Simulation summary

crystal  case  theory  remark  result
initially bare Al(111), after adsorbing 10.9 F per nm²  reaction 1/2 F2(g) → F(surface), 0.83 nm² cell  rev-vdW-DF2//r²SCAN+rVV10  r2SCAN+rVV10 missed its lab check; a rebuilt layer, which a real surface needn't reach  coverage-averaged reaction energy, 0 → this coverage -4.43 eV; coverage-averaged reaction energy, 7.3 nm⁻² → this coverage -4.50 eV
the gas-phase dissociative electron attachment e⁻ + Te(OMe) → Te⁻ + OCH3  -  B2GP-PLYP-D3(BJ)//ωB97X-D3(BJ)  not checked against measurements  thermodynamic threshold energy at 0 K 0.29 eV